{"compound": "Sn₄InZn₆BiO₆(100) surface", "space_group": "Cm, monoclinic", "method": "r2SCAN meta-GGA", "remark": "on the second side of (100), next to Sn", "r2SCAN activation energy for H₂O dissociation from the gas phase [eV]": 0.99, "kinetic barrier to dissociation of surface-bound H₂O with the r2SCAN meta-GGA [eV]": 1.15, "ETS(H₂O dissociation, r²SCAN) [eV]": 0.99, "r2SCAN dissociative adsorption energy of H₂O (adjacent fragments) [eV]": 0.61}
{"compound": "AuTa₂Ti(001) surface", "space_group": "P4/nmm, tetragonal", "method": "r2SCAN meta-GGA", "remark": "on (001), O next to Ti, H to Au", "r2SCAN activation energy for H₂O dissociation from the gas phase [eV]": 0.76, "kinetic barrier to dissociation of surface-bound H₂O with the r2SCAN meta-GGA [eV]": 1.06, "ETS(H₂O dissociation, r²SCAN) [eV]": 0.76}
{"compound": "Hf₁₁N₁₂(0001) surface", "space_group": "R3̄m, rhombohedral", "method": "r2SCAN meta-GGA", "remark": "on (0001), with the saddle 0.15 eV below the gas", "r2SCAN activation energy for H₂O dissociation from the gas phase [eV]": 0.00}
{"compound": "Zr6Pb4C3", "space_group": "R-3m", "system": "(0001) surface", "method": "r2SCAN meta-GGA", "remark": "on (0001), next to Pb", "r2SCAN activation energy for H₂O dissociation from the gas phase [eV]": 1.57, "kinetic barrier to dissociation of surface-bound H₂O with the r2SCAN meta-GGA [eV]": 1.67, "ETS(H₂O dissociation, r²SCAN) [eV]": 1.57, "r2SCAN dissociative adsorption energy of H₂O (adjacent fragments) [eV]": 1.22}
{"compound": "PbTiHfN(0001) surface", "space_group": "P6̄m2, hexagonal", "method": "r2SCAN meta-GGA", "remark": "on the Hf side of (0001), with the saddle 0.69 eV below the gas", "r2SCAN activation energy for H₂O dissociation from the gas phase [eV]": 0.00}
{"compound": "Cu₃Pt₂Na(101̄0) surface", "space_group": "P6/mmm, hexagonal", "method": "r2SCAN meta-GGA", "remark": "on the NaCu side of (10−10), with the saddle 0.29 eV below the gas", "r2SCAN activation energy for H₂O dissociation from the gas phase [eV]": 0.00}
{"compound": "WP(101̄1) surface", "space_group": "P6̄m2, hexagonal", "method": "r2SCAN meta-GGA", "remark": "on the W side of (10−11), with the saddle 0.13 eV below the gas", "r2SCAN activation energy for H₂O dissociation from the gas phase [eV]": 0.00}
{"compound": "Hf₆Sc₅N₁₂(0001) surface", "space_group": "P3̄m1, trigonal", "method": "r2SCAN meta-GGA", "remark": "on (0001), O nearest to Hf, H to N", "r2SCAN activation energy for H₂O dissociation from the gas phase [eV]": 0.05, "kinetic barrier to dissociation of surface-bound H₂O with the r2SCAN meta-GGA [eV]": 0.42, "ETS(H₂O dissociation, r²SCAN) [eV]": 0.05}
{"compound": "AuTaHfN(0001) surface", "space_group": "P3̄m1, trigonal", "method": "r2SCAN meta-GGA", "remark": "on (0001), next to Au", "r2SCAN activation energy for H₂O dissociation from the gas phase [eV]": 1.15, "kinetic barrier to dissociation of surface-bound H₂O with the r2SCAN meta-GGA [eV]": 1.45, "ETS(H₂O dissociation, r²SCAN) [eV]": 1.15, "r2SCAN dissociative adsorption energy of H₂O (adjacent fragments) [eV]": 0.53}
{"compound": "PbZr₂N(0001) surface", "space_group": "P6₃/mmc, hexagonal", "method": "the study of a molecule's splitting in DFT (r2SCAN, on a path from the gas that only a learned potential relaxed)", "remark": "on the Zr side of (0001)", "r2SCAN activation energy for H₂O dissociation from the gas phase [eV]": 0.00}
{"compound": "AuPdIr₂RhZr(001) surface", "space_group": "C2/m, monoclinic", "method": "r2SCAN meta-GGA", "remark": "on (001), O next to Pd, H to Au and Pd", "r2SCAN activation energy for H₂O dissociation from the gas phase [eV]": 1.27, "kinetic barrier to dissociation of surface-bound H₂O with the r2SCAN meta-GGA [eV]": 1.62, "ETS(H₂O dissociation, r²SCAN) [eV]": 1.27}
{"compound": "TaW2Ge", "space_group": "P4/nmm", "system": "(001) surface", "method": "r2SCAN meta-GGA", "remark": "on (001), next to Ge", "r2SCAN activation energy for H₂O dissociation from the gas phase [eV]": 0.89, "kinetic barrier to dissociation of surface-bound H₂O with the r2SCAN meta-GGA [eV]": 1.00, "ETS(H₂O dissociation, r²SCAN) [eV]": 0.89, "r2SCAN dissociative adsorption energy of H₂O (adjacent fragments) [eV]": 0.00}
{"compound": "NbTa₃C(001) surface", "space_group": "C2/m, monoclinic", "method": "r2SCAN meta-GGA", "remark": "on (001), with the saddle 0.49 eV below the gas", "r2SCAN activation energy for H₂O dissociation from the gas phase [eV]": 0.00}
{"compound": "AuWTa₂(001) surface", "space_group": "P4/mmm, tetragonal", "method": "r2SCAN meta-GGA", "remark": "on the Ta side of (001), with the saddle 0.56 eV below the gas", "r2SCAN activation energy for H₂O dissociation from the gas phase [eV]": 0.00}
{"compound": "WIr", "space_group": "P2/m", "system": "(001) surface", "method": "r2SCAN meta-GGA", "remark": "on (001), next to Ir", "r2SCAN activation energy for H₂O dissociation from the gas phase [eV]": 0.90, "kinetic barrier to dissociation of surface-bound H₂O with the r2SCAN meta-GGA [eV]": 1.28, "ETS(H₂O dissociation, r²SCAN) [eV]": 0.9, "r2SCAN dissociative adsorption energy of H₂O (adjacent fragments) [eV]": 0.29}
{"compound": "Zr₄C₃N(011̄8) surface", "space_group": "R3̄m, rhombohedral", "method": "r2SCAN meta-GGA", "remark": "on (01−18), with the saddle 0.53 eV below the gas", "r2SCAN activation energy for H₂O dissociation from the gas phase [eV]": 0.00}
{"compound": "Be₃Cu(0001) surface", "space_group": "R3m, rhombohedral", "method": "r2SCAN meta-GGA", "remark": "on the first side of (0001), with the saddle 0.25 eV below the gas", "r2SCAN activation energy for H₂O dissociation from the gas phase [eV]": 0.00}
{"compound": "Ni₁₆Fe₇B₆(101) surface", "space_group": "I4/mmm, tetragonal", "method": "r2SCAN meta-GGA", "remark": "on (101), next to Fe and Ni", "r2SCAN activation energy for H₂O dissociation from the gas phase [eV]": 0.00, "kinetic barrier to dissociation of surface-bound H₂O with the r2SCAN meta-GGA [eV]": 0.60, "ETS(H₂O dissociation, r²SCAN) [eV]": 0, "r2SCAN dissociative adsorption energy of H₂O (adjacent fragments) [eV]": -1.35}
{"compound": "Ga₃Ni₂(011̄1) surface", "space_group": "P3̄m1, trigonal", "method": "r2SCAN meta-GGA", "remark": "on (01−11), O next to Ga, H to Ni", "r2SCAN activation energy for H₂O dissociation from the gas phase [eV]": 0.26, "kinetic barrier to dissociation of surface-bound H₂O with the r2SCAN meta-GGA [eV]": 0.73, "ETS(H₂O dissociation, r²SCAN) [eV]": 0.26, "r2SCAN dissociative adsorption energy of H₂O (adjacent fragments) [eV]": -0.42}
{"compound": "PtNi₃Ge₄(011) surface", "space_group": "Pm, monoclinic", "method": "r2SCAN meta-GGA", "remark": "on the first side of (011), O next to Ge, H to Pt", "r2SCAN activation energy for H₂O dissociation from the gas phase [eV]": 0.27, "kinetic barrier to dissociation of surface-bound H₂O with the r2SCAN meta-GGA [eV]": 0.53, "ETS(H₂O dissociation, r²SCAN) [eV]": 0.27, "r2SCAN dissociative adsorption energy of H₂O (adjacent fragments) [eV]": -0.44}
{"compound": "Ni21B6Sb2", "space_group": "Fm-3m", "system": "(100) surface", "method": "r2SCAN meta-GGA", "remark": "on (100), with the saddle 0.06 eV below the gas", "r2SCAN activation energy for H₂O dissociation from the gas phase [eV]": 0.00}
{"compound": "In14Hf7Zr13N30", "space_group": "Pm", "system": "(001) surface", "method": "r2SCAN meta-GGA", "remark": "on the first side of (001), next to In", "r2SCAN activation energy for H₂O dissociation from the gas phase [eV]": 1.56, "kinetic barrier to dissociation of surface-bound H₂O with the r2SCAN meta-GGA [eV]": 1.66, "ETS(H₂O dissociation, r²SCAN) [eV]": 1.56, "r2SCAN dissociative adsorption energy of H₂O (adjacent fragments) [eV]": 1.08}
{"compound": "GaTa₃C₂(0001) surface", "space_group": "P6₃/mmc, hexagonal", "method": "r2SCAN meta-GGA", "remark": "on the Ta side of (0001), with the saddle 0.46 eV below the gas", "r2SCAN activation energy for H₂O dissociation from the gas phase [eV]": 0.00}
{"compound": "Ga₅GeBiAs₃(100) surface", "space_group": "Cm, monoclinic", "method": "r2SCAN meta-GGA", "remark": "on the GaAs side of (100), O next to Ga, H to As", "r2SCAN activation energy for H₂O dissociation from the gas phase [eV]": 0.27, "kinetic barrier to dissociation of surface-bound H₂O with the r2SCAN meta-GGA [eV]": 0.96, "ETS(H₂O dissociation, r²SCAN) [eV]": 0.27, "r2SCAN dissociative adsorption energy of H₂O (adjacent fragments) [eV]": -0.30}